Simulation summary

formula	symmetry	method	result	lab value
CsNbO3	P2_1/c	r2SCAN meta-GGA	band-gap shift per unit pressure 36.7 meV/GPa; calculated ∂Eg/∂(ln V) -1.51 eV; calculated dE_g^dir/d ln V -1.69 eV; K 41.3 GPa	-
Bi6ScNb3O18	P1	r2SCAN meta-GGA	band-gap shift per unit pressure -58.2 meV/GPa; calculated ∂Eg/∂(ln V) 3.96 eV; calculated dE_g^dir/d ln V 3.29 eV; K 68.1 GPa	-
NaSc(SO4)2	C2/m	r2SCAN meta-GGA	band-gap shift per unit pressure -6.4 meV/GPa; calculated ∂Eg/∂(ln V) 0.18 eV; calculated dE_g^dir/d ln V 0.18 eV; K 28.0 GPa	-
Ca6MnN5	P63/mcm	r2SCAN meta-GGA	band-gap shift per unit pressure 4.3 meV/GPa; calculated ∂Eg/∂(ln V) -0.36 eV; calculated dE_g^dir/d ln V -0.36 eV; logarithmic volume derivative of the magnetic moment 0.36; K 83.9 GPa	-
BiMnS2Br	C2/m	r2SCAN meta-GGA	band-gap shift per unit pressure -3.8 meV/GPa; calculated ∂Eg/∂(ln V) 0.15 eV; calculated dE_g^dir/d ln V -0.57 eV; logarithmic volume derivative of the magnetic moment 0.12; K 40.5 GPa	-
SiSb	C2/m	r²SCAN+rVV10	band-gap shift per unit pressure -190 meV/GPa; calculated ∂Eg/∂(ln V) 3.55 eV; calculated dE_g^dir/d ln V 4.44 eV; K 18.6 GPa	-
AcOCl	P4/nmm	r2SCAN meta-GGA	band-gap shift per unit pressure -62.5 meV/GPa; calculated ∂Eg/∂(ln V) 4.40 eV; calculated dE_g^dir/d ln V 4.04 eV; K 70.4 GPa	-
YAG (Y3Al5O12)	Ia-3d	r2SCAN meta-GGA	band-gap shift per unit pressure 5.0 meV/GPa; calculated ∂Eg/∂(ln V) -0.94 eV; calculated dE_g^dir/d ln V -0.94 eV; K 187 GPa	bulk modulus = 186 GPa (garnet)